[rev-vdW-DF2//r²SCAN+rVV10] initially bare α-Al2O3(0001), after adsorbing 5.1 HF per nm², removal of one surface atom as H2O(g), 1.37 nm² cell (remark: not checked against measurements; a rebuilt layer, which a real surface needn't reach; an upper bound): lowest removal energy found among the sites, with any ligands supplied by the surface = 2.50 eV
[optB88-vdW//rev-vdW-DF2] reaction MoCp(CO)* → Mo(Cp)* + CO* on Mo(321) (remark: the same calculation in rev-vdW-DF2 missed its lab check; the barrier may be far too high, as the path may not begin at the reactant's lowest pose): activation energy from the adsorbed reactant = 0.95 eV
[r²SCAN with semicore states] a-InGaZnO4, Zn atom (bonded to 4 O at 1.89 to 1.99 Å), pristine, quenched model 6 (remark: such values missed their lab check; a learned potential made the glass): nuclear quadrupole coupling constant C_Q of ⁶⁷Zn = -19.3 MHz
[r²SCAN+rVV10] Si(100)-(2×1), with one Cl on each dimer atom, etch step (*O)2(*SiCl)SiCl + HCl(g) → (*O)(*SiCl)SiCl2 + *OH (HCl breaking the Si-O back bond; O inserted in two of its back bonds), 1.18 nm² cell (remark: not checked against measurements): pre-reaction adsorption energy (negative = favorable) = -0.17 eV, ΔE (separated reactants → product) = 0.24 eV
[ωB97M-V/SMD//B3LYP-D4 with no outer waters] aqueous conversion of [Al(OH)3(H2O)2] (trigonal bipyramidal, singlet) to [Al(OH)3(H2O)] (tetrahedral, singlet), atom balance closed with H2O(liq) (remark: not checked against measurements): standard Gibbs free energy change at 25 °C = -3.1 kJ/mol
[r²SCAN+rVV10] (101)-oriented alpha-cristobalite SiO2 with 4.9 Q3 Si-OH surface sites per nm², band of the O-H stretch of hydrogen-bonded OH bonded to Si (2 modes per cell) at the reacting site before the step Hf-O-H* + HfCl4 → Hf-O-HfCl3* + HCl (earlier: HfCl4 binds at O-H and loses Cl as HCl, then H2O replaces the grafted group's Cl with OH, releasing HCl (three times)), 1.6 nm² surface cell (remark: not checked against measurements): integrated IR absorption intensity per cell, polarised along the surface normal = 450 km/mol
[harmonic transition-state theory on RPBE//rev-vdW-DF2] decomposition of adsorbed Mo(NH)(OH) to adsorbed Mo(OH) and NH over the Mo/N-terminated (001) surface of β-Mo2N: log10(kf/s⁻¹) at 200 °C = 0.4, log10(kf/s⁻¹) at 300 °C = 2.9, log10(kf/s⁻¹) at 400 °C = 4.6, log10 kb (s⁻¹ per site, unit coverages) at 300 °C = 7.1
[PBEsol] monoclinic (P21/c) Hf0.5Zr0.5O2 with Ce on 6.25% of the cation sites, clamped to the polar phase's (001) plane at +2% biaxial strain, in its own lowest orientation, one quasi-random Hf15Zr15Ce2O64 cell (remark: not checked against measurements): shortest pseudocubic lattice parameter = 5.157 Å, middle pseudocubic lattice parameter = 5.162 Å, longest pseudocubic lattice parameter = 5.366 Å
[PBEsol] w-AlN, carbon at an interstitial site (C_i), net charge +2 e (remark: from a small supercell, whose images affect the defect strongly): minimum principal value of the onsite force-constant tensor Φii of the carbon atom = 3.6 eV/Å², intermediate principal value of the onsite force-constant tensor Φii of the carbon atom = 3.8 eV/Å², on-site spring constant k_max of carbon in the direction of greatest stiffness = 111 eV/Å²
[CCSD(T)//PBE0-D3(BJ)] gas-phase reaction Mg(OEt)2 + NH3 → Mg(NH2)(OEt) + EtOH (remark: not checked against measurements): ΔH_rxn at 298 K = 61.3 kJ/mol
[PBEsol] SrTiO3/LaScO3 superlattice (perovskite structure, (111) orientation), 3 and 1 cation planes in turn, stress-free, space group P1, pseudocubic axes a ≤ b ≤ c, single domain at 0 K and fixed strain (remark: the same calculation in r2SCAN+rVV10 missed its lab check; the cell is polar, so this may be a frozen ferroelectric's response; omits the quantum motion that keeps real SrTiO3 non-polar): mean static dielectric constant ε0 = 88.3, out-of-plane static relative permittivity = 89.7, static εr (E ∥ a) = 88.7, static relative permittivity along the b axis = 93.2, static permittivity εc = 83.0
[ωB97M-V/SMD//B3LYP-D4] attack of aqueous HO2⁻ on the Si model cluster Si(OH)3-SiH3 that splits the Si–Si bond while preserving the anion's O–O linkage, associative pathway, 3 additional explicit waters, etchant concentration 1 mol/L (remark: this method missed its lab check): Gibbs free energy of activation ΔG‡ at 25 °C for the greatest climb from the reactants or any previously reached minimum = 41.8 kJ/mol, per-bond log10 TST rate (rate in s⁻¹) for 1 M etchant at T = 25 °C = 5.5, base-10 logarithm of the second-order rate constant per bond in L/(mol·s) from the Eyring equation at 25 °C and infinite dilution = 8.4
[a mean-field microkinetic model on optB88-vdW//rev-vdW-DF2 (worse than guessing on published processes)] thermal atomic layer deposition of NiSi from NiCl2 followed by Si3H8 on the mixed Ni/Si-terminated NiSi(111) surface, doses: 10 Pa for 2 s then 100 Pa for 10 s, with 5 s purges (remark: this model missed its lab check; growth from the precursor alone may be false; some by-products' volatility is assumed; unlimited, CVD-like growth from an endless supply of gas, off the film's composition, with solid NiCl2 favoured; the amount may depend on the film's assumed reach): net number of Ni atoms deposited per unit area per cycle at 300 °C = 31 atoms/nm², net number of Si atoms deposited per unit area per cycle at 300 °C = 62 atoms/nm²
[LAK on r²SCAN geometries] amorphous multicomponent oxide with In, Ga and Zn cations in a mole ratio of 2:2:1, O atom (neighbours In at 2.08 Å (which has 5 O), In at 2.08 Å (6 O), In at 2.11 Å (5 O); 2.6 Å from the defect) at interstitial H (charge -1; as H on metal; nearest metals In at 1.9 Å, In at 2.0 Å, Ga at 2.6 Å, Ga at 3.1 Å and In at 3.1 Å) (remark: such values missed their lab check; a learned potential made the glass; usually not the lowest form at this charge): ¹⁷O quadrupolar coupling constant C_Q = 4.05 MHz, EFG asymmetry parameter η = 0.61
[r²SCAN ΔSCF on HSE06 geometries] HfO2-covered, indium-terminated InAs(001), mean line of the regular O atoms inside the amorphous HfO2 in a stack (remark: one small model of the interface): binding energy Eb of oxygen 1s electrons from the top of the InAs valence band, anchored to one experimental line = 530.01 eV
[LDA] wurtzite polymorph of GaN, (0001)-oriented film, +1% biaxial strain (remark: the same calculation in r2SCAN+rVV10 missed its lab check): electronic dielectric constant in the basal plane = 5.74, εzz^∞ (z ∥ c) = 5.83